| Crystal | Symmetry | Case | Method | Density [g cm⁻³] | Atomization energy per atom [eV atom⁻¹] | Total DOS at the Fermi energy [per eV per atom] |
|---|---|---|---|---|---|---|
| V3AsN | #63 | NSP calculation | r²SCAN | 6.78 | 5.19 | 0.78 |